crystal & space group & theory & result \\
\hline
Ta$_{4}$WMo$_{3}$ & Pmmm & DFT-r2SCAN & bulk modulus 244 GPa \\
CaRh2SiP & I4mm & DFT-r2SCAN & interband ε2 (0.5 eV) 43; interband ε2 (0.75 eV) 39; interband ε2 (1 eV) 28; interband ε2 (1.25 eV) 16; interband ε2 (1.5 eV) 17; interband ε2 (2 eV) 17 \\
GaSiAsSe & P3m1 & r2SCAN+rVV10 & mean Bader charge (Ga) 0.78 e; mean Bader charge (Si) 0.77 e; mean Bader charge (As) -0.81 e; mean Bader charge (Se) -0.73 e \\
MgTiPd2Ga2 & P-3m1 & DFT-r2SCAN & plasma frequency 4.73 eV; rms Fermi velocity 4.78 ×10⁵ m/s; resistivity times mean free path 11.4 ×10⁻¹⁶ Ω m²; lowest plasma frequency 4.48 eV; highest plasma frequency 5.20 eV; resistivity times mean free path along best axis 9.67 ×10⁻¹⁶ Ω m² \\
C2H7N3S & P21/c & r2SCAN+rVV10 & mean electron effective mass 2.90 electron masses \\
La5Co2Au2 & P-1 & DFT-r2SCAN & formation energy -0.35 eV per atom \\
Mg$_{4}$IrCu$_{2}$ & R-3m & DFT-r2SCAN & formation energy -0.15 eV per atom \\
Fe$_{3}$PdAl$_{4}$ & P2/m & DFT-r2SCAN & elastic constant (C44) 116 GPa; elastic constant (C55) 50.9 GPa; elastic constant (C66) 117 GPa; elastic constant (C15) 22.5 GPa; elastic constant (C25) -4.4 GPa; elastic constant (C35) 14.2 GPa \\
Zr$_{3}$Mn$_{2}$Al & P4/mmm & DFT-r2SCAN & absorption of a small sphere in water (400 to 700 nm) 16 μm²/μm³; absorption of a small sphere in water (700 to 1350 nm) 3.5 μm²/μm³ \\
V$_{7}$Co & I4/mmm & DFT-r2SCAN & wavelength (dip in reflectance) 440 nm; reflectance (dip in reflectance) 53 % \\
Li$_{4}$Fe$_{3}$Nb$_{2}$V$_{3}$O$_{16}$ & P1 & r2SCAN+U & magnetisation 0.28 T \\
Na2Au2UTe4 & C2/m & r2SCAN+rVV10 & distance to the next valence band of its spin 0.08 eV \\